Computed values

## rhombohedral HfCaSc<sub>2</sub>O<sub>6</sub> (R-3, no. 148), at 3 GPa
GGA-PBE results
remark: doubtful
effective mass of electrons: 1.43 m₀

## cubic Sn<sub>3</sub>N<sub>4</sub> (I-43d, no. 220)
r2SCAN meta-GGA results
effective mass of electrons: 0.11 m₀

## monoclinic Ge<sub>2</sub>CO<sub>6</sub> (C2, no. 5)
r2SCAN meta-GGA results
effective mass of electrons: 0.52 m₀

## In3Se2S, sheet
GGA-PBE results
effective mass of electrons: 0.20 m₀

## hexagonal MoSeTe (P-6m2, no. 187)
PBE+D3(BJ) results
remark: doubtful
effective mass of electrons: 0.71 m₀

## Ge3Si3N8 (Imm2), +0.75% uniaxial strain along [100]
GGA-PBE results
effective mass of electrons: 0.38 m₀

## trigonal ordered Cd<sub>0.5</sub>Zn<sub>0.5</sub>Te (P3m1, no. 156), -3% uniaxial strain along [11-20], other dimensions held
r2SCAN meta-GGA results
effective mass of electrons: 0.10 m₀

## hexagonal ordered Mg<sub>0.5</sub>Zn<sub>0.5</sub>Se (P6<sub>3</sub>mc, no. 186)
GGA-PBE results
effective mass of electrons: 0.13 m₀

## CrAlO2Cl2 (Pmm2), +3% uniaxial strain along [010], other dimensions held
SCAN results
effective mass of electrons: 1.47 m₀

## rhombohedral Be<sub>2</sub>KBO<sub>3</sub>F<sub>2</sub> (R32, no. 155)
GGA-PBEsol results
effective mass of electrons: 0.58 m₀

## alpha-cristobalite SiO<sub>2</sub>, +3.38% shear strain between [110] and [001]
GGA-PBEsol results
effective mass of electrons: 0.54 m₀
experimental value: SiO2 (amorphous): electron mass = 0.5 m_e (film, tunnelling effective mass, thermally grown thin oxide, Fowler-Nordheim tunnelling)

## 2H-SiC (P63mc), -1.5% uniaxial strain along [0001], other dimensions held
DFT-LDA results
effective mass of electrons: 0.35 m₀
experimental value: unstrained SiC (α, P63mc): electron mass = 0.6 m_e (averaged effective mass)

## B4N3P (R-3m), +3% shear strain between [1-100] and [11-20]
GLLB-SC results
effective mass of electrons: 0.81 m₀

## orthorhombic CdNaHBr<sub>2</sub> (Pmmm, no. 47)
r2SCAN+D3(BJ) results
effective mass of electrons: 0.42 m₀

## HfGeO4 (P-4m2), on the lattice of HfSnO4
vdW-DF-C09 results
effective mass of electrons: 0.16 m₀

## monoclinic Al<sub>3</sub>GaZn<sub>2</sub>O<sub>8</sub> (Cm, no. 8), +3% uniaxial strain along [010]
GGA-PBEsol results
effective mass of electrons: 0.29 m₀

## monoclinic Ti<sub>2</sub>SrBaO<sub>6</sub> (Pm, no. 6), +2.4% biaxial strain in the (100) plane
GGA-PBEsol results
effective mass of electrons: 0.61 m₀

## HfTiO4 (Pmn21)
r2SCAN meta-GGA results
remark: doubtful
effective mass of electrons: 1.66 m₀

## trigonal ZrSnS<sub>4</sub> (P-3m1, no. 164)
PBE+D3(BJ) results
effective mass of electrons: 0.49 m₀

## ScBiAl2O6 (P-3m1)
GGA-PBEsol results
effective mass of electrons: 0.43 m₀

## monoclinic ordered Cs<sub>0.5</sub>Rb<sub>1.5</sub>Se<sub>3</sub> (Cm, no. 8), -3% biaxial strain in the (001) plane
DFT-LDA results
effective mass of electrons: 0.51 m₀

## rhombohedral AlGa<sub>2</sub>InO<sub>6</sub> (R3, no. 146), -1.5% biaxial strain in the (0001) plane, other dimensions held
GGA-PBE results
effective mass of electrons: 0.25 m₀

## rhombohedral Ge<sub>2</sub>O<sub>3</sub>H<sub>2</sub> (R-3, no. 148), +1.5% shear strain between [11-20] and [1-100]
r2SCAN+D3(BJ) results
effective mass of electrons: 0.88 m₀

## trigonal ordered In<sub>0.5</sub>Sc<sub>0.5</sub>N (P3m1, no. 156), -1% biaxial strain in the (0001) plane
GGA-PBE results
effective mass of electrons: 0.22 m₀